DFT results

PBEsol, at the ground state's structure gives YOCl (R-3m) an estimated depth of Ce³⁺'s 5d level below the conduction band of 0.59 eV.